According to DD-r²SCANH, V_Sc⁰ in strontium scandium oxide SrSc2O4 (Cmcm, No. 63) (supercell of 42 atoms) has a computed widest gap near the Fermi level of 1.915 eV, a computed gap between filled and empty levels of 0.574 eV, a net spin moment of the cell of 3 μB and a largest spin moment on one atom of 0.863 μB. According to DD-r²SCANH, Co_Cu in 3R beta-CCuNS (25% Co doping) has a computed widest gap near the Fermi level of 3.336 eV, a computed gap between filled and empty levels of 3.336 eV, a net spin moment of the cell of 2 μB and a largest spin moment on one atom of 1.870 μB. Experimentally, CCuNS (β, R3m) has an optical gap of 3.6 eV (p-type, absorption edge at 345 nm, diffuse reflectance). According to DFT-HSE06, In_Ge in rhombohedral GeTe (1 out of 27) (remark: doubtful) has a computed widest gap near the Fermi level of 0.444 eV and a computed gap between filled and empty levels of 0.000 eV. In the lab, undoped GeTe (R3m) shows an optical gap of 0.5 eV. According to DFT (LDA), Br5Cs2ITh (I4mm, No. 107) has a computed widest gap near the Fermi level of 3.660 eV and a computed gap between filled and empty levels of 3.660 eV. According to DSH, the hafnium zirconium tin selenide HfZr2SnSe8 (P-3m1, No. 164) has a computed widest gap near the Fermi level of 1.083 eV and a computed gap between filled and empty levels of 1.083 eV. According to DFT-HSE06, V_N⁰ (next to 3 Al and 1 Y) in yttrium gallium aluminum nitride YGaAl6N8 (P-42m, No. 111) (supercell of 32 atoms) (remark: doubtful: a hybrid seldom loses a moment, so this one has probably kept a false state from its start) has a computed widest gap near the Fermi level of 1.803 eV, a computed gap between filled and empty levels of 0.000 eV, a net spin moment of the cell of 0.000 μB and a largest spin moment on one atom of 0.000 μB. At the HSE06@PBE level, V_O⁰ (site 2 of 6) in BaMo2O11Se2 (Cmc2_1, No. 36) (supercell of 32 atoms) shows a computed widest gap near the Fermi level of 3.029 eV and a computed gap between filled and empty levels of 1.155 eV. At the DFT-HSE06 level, Si_As (site 4 of 4) in AlAs4B3 (R3m, No. 160) (1 out of 16) shows a computed widest gap near the Fermi level of 0.444 eV and a computed gap between filled and empty levels of 0.000 eV.